First-principles data

CsCl-type LuPd in Pm-3m by PBEsol (remark: without LO-TO splitting) → highest-frequency Γ mode without LO–TO splitting 116 cm⁻¹
tetragonal Pt₂FeCo in I-4m2, #119 by r²SCAN (remark: not the ground state; without LO-TO splitting) → highest-frequency Γ mode without LO–TO splitting 221 cm⁻¹
BNbO4 in F-43m by MACE-MPA-0 (machine-learned potential) (remark: without LO-TO splitting) → highest-frequency Γ mode without LO–TO splitting 1034 cm⁻¹
AuLiCuPSe4 in I-4, +1.5% uniaxial strain along [001] by PET-MAD-S 1.6 (machine-learned potential) (remark: without LO-TO splitting) → highest-frequency Γ mode without LO–TO splitting 379 cm⁻¹